First-principles data

Crystal, Space group, Theory, 4d orbital population per Y atom (occupied states), "Yttrium 4d band centre (filled states only, Fermi level at zero) [eV]", 3d orbital population per Sc atom (occupied states), "Scandium 3d band centre (filled states only, Fermi level at zero) [eV]"
intermetallic YSc₃, "P6̄m2, no. 187", r²SCAN, 2.2, -1.14, 1.8, -0.91